Simulation summary

Within r2SCAN+U, Tl3CrF6 (P21/c) is found to have a conduction-band effective mass of 0.65 m_e.
Ti3VIr6 (P21/m) was studied in r2SCAN, where its average Bader charge of Ti equals 1.56 e, its average Bader charge of V equals 1.23 e and its average Bader charge of Ir equals -0.99 e.
ScU3O10 (P-1) was studied in r2SCAN+U, where its atomic volume equals 15 Å3/atom.
ScIn(AsO4)2 (I-4m2) was studied in r2SCAN, where its scandium 3d occupation number per atom equals 1.1, its DOS-weighted average of E − E_VBM over occupied Sc 3d states equals -2.57 eV, its indium 5s occupation number per atom equals 0.5, its DOS-weighted average of E − E_VBM over occupied In 5s states equals -5.28 eV, its indium 5p occupation number per atom equals 0.7 and its DOS-weighted average of E − E_VBM over occupied In 5p states equals -3.69 eV.
Sc6FeGa2 (P-62m) was studied in r2SCAN, where its bare intraband plasma frequency ħω_p equals 2.50 eV, its smallest principal Drude plasma energy ħω_p equals 1.36 eV, its lowest plasmon frequency equals 13.97 eV, its solar absorptance αs (opaque) equals 47 %, its VLT (10 nm film) equals 36 % and its hyperbolic spectral bandwidth Δ(ħω) equals 0.00 eV.
CuCo4GaS8 (F-43m) was studied in r2SCAN, where its average Bader charge of Cu equals 0.57 e, its average Bader charge of Co equals 0.82 e, its average Bader charge of Ga equals 1.26 e and its average Bader charge of S equals -0.64 e.
Within r2SCAN, HfTi2NiPd3As4 (Pm) is found to have a palladium 4d occupation number per atom of 9.2, a barycentre of the filled part of the Pd 4d band referenced to the Fermi energy of -3.84 eV, an arsenic 4s occupation number per atom of 1.6, a barycentre of the filled part of the As 4s band referenced to the Fermi energy of -12.12 eV, an arsenic 4p occupation number per atom of 3.8 and a barycentre of the filled part of the As 4p band referenced to the Fermi energy of -4.24 eV.
AcGeF7 (P21/m) was studied in r2SCAN, where its mean atoms-in-molecules (AIM) basin volume for Ac equals 20.7 Å3, its mean atoms-in-molecules (AIM) basin volume for Ge equals 5.3 Å3 and its mean atoms-in-molecules (AIM) basin volume for F equals 14.9 Å3.
Within r2SCAN, CaAl4Si2O11 (Cc) is found to have an average Bader charge of Ca of 1.64 e, an average Bader charge of Al of 2.59 e, an average Bader charge of Si of 3.32 e and an average Bader charge of O of -1.69 e.
Within r2SCAN+rVV10 shifted to the HSE06 gap, K2MnGeSe4 (I-42m) is found to have a refractive index perpendicular to the c axis at 589 nm of 2.34 and a nc(589 nm) of 2.62.
Within r2SCAN, gallium tantalate (Pbcn) is found to have a shear modulus of 125 GPa, an elastic modulus (E) of 321 GPa, a transverse contraction ratio of 0.29, a theoretical density of 8.26 g cm⁻³, a B of 252 GPa and an A^U of 0.33.
ZnNiGeO4 (Cmcm) was studied in r2SCAN+U, where its magnitude of the Ni quadrupole coupling constant equals 10.5 MHz, its highest nuclear quadrupole resonance frequency of nickel equals 5.27 MHz, its EFG Vzz (Ge) equals 4.59 ×10²¹ V/m², its EFG asymmetry parameter η at the Ge site equals 0.04, its magnitude of the Ge quadrupole coupling constant equals 21.8 MHz and its highest nuclear quadrupole resonance frequency of germanium equals 3.62 MHz.
Within r2SCAN, Sr2RhHfO6 (Fm-3m) is found to have a Re(ε) at 633 nm of 4.6 and an imaginary permittivity ε″ at 633 nm of 0.30.
Within r2SCAN+rVV10, C4H12O3P2 (C2/c) is found to have an effective electron mass in the b direction of 0.60 m_e, a CB effective mass me* at 5° from the a* direction of 0.61 m_e and an electron effective mass along a direction 5° from [001] of 0.67 m_e.
Within r2SCAN, Sr2La2CuTi3O12 (P4/mmm) is found to have a stiffness matrix element C11 of 306 GPa, a stiffness matrix element C12 of 82.2 GPa, a stiffness matrix element C13 of 85.3 GPa, a stiffness matrix element C33 of 155 GPa, a stiffness matrix element C44 of 48.9 GPa and a stiffness matrix element C66 of 99.2 GPa.
Within r2SCAN shifted to the HSE06 gap, YAgMo2O8 (C2/m) is found to have an index of refraction along b at a wavelength of 589 nm of 2.30, a 589 nm refractive index for polarization 5° off the c-axis of 2.32 and a refractive index at 589 nm for light polarized almost perpendicular to the bc plane of 2.42.
Within r2SCAN, Si2(CN2)N2 (Aea2) is found to have an energy offset between the first and second valence bands of 0.00 eV.
Mg3Rh2Ag (Cmmm) was studied in r2SCAN (remark: metallic, and in good metals electrons carry most of the heat), where its Pugh's ductility index (B/G) equals 1.84, its longitudinal sound velocity equals 5.20 km/s, its shear wave velocity equals 2.92 km/s, its average acoustic velocity equals 3.25 km/s, its ΘD equals 388 K and its lower limit of lattice thermal conductivity equals 0.99 W/m·K.
CuZnP2O7 (P-1) was studied in r2SCAN, where its theoretical E_gap equals 1.7 eV.
Within r2SCAN, Zr2TiAuO (P4/mmm) is found to have a ρλ product along the least favorable axis of 32.5 ×10⁻¹⁶ Ω m².
Within r2SCAN, CsMgGaF6 (Imma) is found to have an EFG Vzz (Cs) of 0.78 ×10²¹ V/m², an EFG asymmetry parameter η at the Cs site of 0.89, a magnitude of the Cs quadrupole coupling constant of 0.065 MHz, a highest nuclear quadrupole resonance frequency of cesium of 0.013 MHz, an EFG Vzz (Mg) of -1.39 ×10²¹ V/m² and an EFG asymmetry parameter η at the Mg site of 0.03.
InGeO3 (P-31m) was studied in r2SCAN, where its bulk modulus K equals 116 GPa.
Within r2SCAN shifted to the HSE06 gap, CsGdW2O8 (P-3m1) is found to have a static refractive index n(0) of 1.71, an ion-clamped dielectric constant of 2.93, a refractive index at 589 nm of 1.74, a long-wavelength Δn of 0.036, a birefringence at 589 nm of 0.037 and a constringence of 39.
Within r2SCAN, La2Pd3Ga (Fmmm) is found to have an atomic volume of 23 Å3/atom.
InTa2S4 (Imm2) was studied in r2SCAN, where its In 5s contribution to N(EF) in states per eV per In atom equals 0.025, its In 5p contribution to N(EF) in states per eV per In atom equals 0.061, its Ta 5d contribution to N(EF) in states per eV per Ta atom equals 0.83 and its S 3p contribution to N(EF) in states per eV per S atom equals 0.089.
Within r2SCAN, YAlGeO5 (Pbam) is found to have a stiffness matrix element C11 of 286 GPa, a stiffness matrix element C12 of 130 GPa, a stiffness matrix element C13 of 117 GPa, a stiffness matrix element C22 of 375 GPa, a stiffness matrix element C23 of 126 GPa and a stiffness matrix element C33 of 387 GPa.
Within r2SCAN+rVV10, C17H19Co (P21) is found to have an atomic volume of 9 Å3/atom.
BaMg2Sn4 (Immm) was studied in r2SCAN, where its Re(ε) at 633 nm equals 10 and its imaginary permittivity ε″ at 633 nm equals 25.
Within HSE06, Sr(BF4)(PF6) (P-62m) is found to have a theoretical Eg^dir of 10.11 eV and a theoretical band gap in the presence of spin-orbit coupling of 10.10 eV.
Within r2SCAN, MnAl5 (P6322) (remark: metallic, and in good metals electrons carry most of the heat) is found to have a Pugh's ductility index (B/G) of 1.26, a longitudinal sound velocity of 6.94 km/s, a shear wave velocity of 4.31 km/s, an average acoustic velocity of 4.75 km/s, a ΘD of 574 K and a lower limit of lattice thermal conductivity of 1.4 W/m·K.
Within r2SCAN, the Mössbauer signal from 193Ir nuclei in TiVIrAl (F-43m) is found to have an isomer shift at Ir nuclei with respect to a metallic Ir absorber of 0.73 mm/s and a quadrupole splitting (QS) at the Ir site of 0.00 mm/s.
YMg4Pd15 (P4/mmm) was studied in r2SCAN, where its ⟨ε2^inter⟩ (800–2500 nm) equals 31.